Calculated properties

Al7BN8 (Cm, No. 8), H at the N position (H_N), ordered alloy structure, 2a position with a local environment of 1 B and 3 Al, site–neighbour distances averaging 1.83 Å
functional: r²SCAN with HSE06 band edges
remark: a charge may not be stable; the carriers may be the host's own; the host's gap may be too narrow
trap level Et − Ev (1-/2-): 4.95 eV
trap depth Ec − Et (1-/2-): 0.14 eV

regular Si-O bond near the interface of Si4O5N2 on Si(001), 0.7 Å into the Si from interface 1, total charge 0, reaction: Si-O + HF → Si-F + H-O
functional: r²SCAN + transition-state theory with a kT/h prefactor
remark: one path at one site in one model; not checked against measurements
log₁₀ of the forward reaction rate (s⁻¹) including zero-point energy at 125 °C: 8.9
log₁₀ of the forward reaction rate (s⁻¹) including zero-point energy at 400 °C: 10.8
zero-point-corrected log10 of the reverse reaction rate in s⁻¹ at 125 °C: -3.7
zero-point-corrected log10 of the reverse reaction rate in s⁻¹ at 400 °C: 3.3

gas-phase dissociative ionization e⁻ + InBr3(OMe2) → InBr3⁺ + Me2O + 2 e⁻
functional: B2GP-PLYP-D3(BJ)//ωB97X-D3(BJ)
remark: not checked against measurements
thermochemical threshold Eth(0 K): 11.15 eV

amorphous Al2O3 with 7.2 OH per nm², reaction Ru(tmm)(CO)3 → Ru(tmm)(CO)2* + CO (Ru(tmm)(CO)3 = tricarbonyl(trimethylenemethane)ruthenium) at a full inhibitor layer of acetylacetone (enol) (bound by Hacac + OH* → C5H7O2* + H2O; 3.6 per nm²), less one molecule per cell,, 1.11 nm² cell, gas at 10 Pa
functional: transition-state theory on HSE06-D3(BJ)//r²SCAN+rVV10
remark: not checked against measurements; an unconfirmed saddle; one patch of a glass that a learned potential made; the slab has a lower form; with estimated vibrations
lg(k/s⁻¹) for the reaction starting from the adsorbed state, 250 °C: -8.4

bulk-phase Ir (Fm-3m), etch reaction Ir(s) + Hacac(g) → Ir(acac)(g) + 0.5 H2(g)
functional: r²SCAN+rVV10
energy change of the overall reaction per etched atom: 5.80 eV

oxygen interstitial (O_i) in amorphous In-Zn oxide with In:Zn = 1:1, mean over sites, Fermi level at the conduction band minimum, against ½O2
functional: HISS
remark: a learned potential made the glass; not checked against measurements, and a related check on crystals missed
formation energy in charge state 0: 0.72 eV
formation energy in charge state -2: -1.22 eV

a-InGaZnO4 (cooling rate 270 K/ps), Zn atom (bonded to 4 O; 3.99 Å from the defect) at interstitial H (charge +1; as a hydroxyl; nearest metals Zn at 2.6 Å, In at 2.6 Å, In at 2.7 Å, Ga at 3.4 Å and Ga at 3.4 Å)
functional: HSE06 on r²SCAN geometries
remark: such values missed their lab check; a learned potential made the glass
⁶⁷Zn quadrupole coupling constant (C_Q): 10.6 MHz

the gas-phase dissociative electron attachment e⁻ + InMe(OH)2 → In(OH)2⁻ + CH3
functional: ωB97M-V//ωB97X-D3(BJ)
remark: not checked against measurements
thermochemical threshold Eth(0 K): 0.29 eV

Si(100)-(2×1), with one H on each dimer atom, after replacing 1.7 H per nm² by Cl, reaction H(surface) + HCl(g) → Cl(surface) + H2(g), 1.18 nm² cell
functional: r²SCAN+rVV10
remark: this method missed its lab check on metals
average reaction energy from zero to this coverage: -0.85 eV
mean ΔE_rxn from 0.8 nm⁻² up to this coverage: -0.85 eV

amorphous Si3N4 with 4.3 NH2 and 4.3 NH per nm², reaction [C5H7O2]* + Hf(NMe2)4 → NMe2* + [C5H7O2]Hf(NMe2)3 (Hf(NMe2)4 = tetrakis(dimethylamido)hafnium) at a full inhibitor layer of acetylacetone (enol) (bound by Hacac + NH2* → C5H7O2* + NH3; 3.4 per nm²), less one molecule per cell,, 1.16 nm² cell, gas at 10 Pa
functional: transition-state theory on optB88-vdW//r²SCAN+rVV10
remark: not checked against measurements; from a constrained structure, not a true saddle; its edge-sharing tetrahedra may be unusually reactive; one patch of a glass that a learned potential made; the final products' energy is unknown; the slab has a lower form; with estimated vibrations
base-10 logarithm of the per-site net rate in s⁻¹ at 150 °C, assuming no competing reactions: -40.5
base-10 logarithm of the per-site net rate in s⁻¹ at 250 °C, assuming no competing reactions: -34.1
base-10 logarithm of the per-site net rate in s⁻¹ at 350 °C, assuming no competing reactions: -29.7

clean Rh(111) surface, Cl atom (bonded to 3 Rh of the surface) of reacted NbCl5 (split into Cl4Nb (on Rh) and Cl (on Rh)), adsorbed at a surface density of 1.01 × 10¹⁴ per cm²
functional: r²SCAN ΔSCF on r²SCAN+rVV10 geometries
remark: its lab check passed, but had no case like this; other products may be lower
binding energy of the Cl 2p3/2 photoemission line (zero at the Fermi level, calibrated using one measured line): 198.58 eV

monoclinic Ga2O3, Be at the Ga position neighboring interstitial H (Be_Ga–H_i), charge +1, at a 4-fold site of Ga, C1 symmetry, atom: the defect's H, with 1 O as neighbours
functional: r2SCAN
remark: a nearby empty level may soften the modes too much
on-site force constant along the stiffest axis (all other atoms fixed): 46.6 eV/Å²
second-largest eigenvalue of the single-atom Hessian (all other atoms frozen): 3.47 eV/Å²
lowest eigenvalue of the single-atom Hessian (all other atoms frozen): 1.25 eV/Å²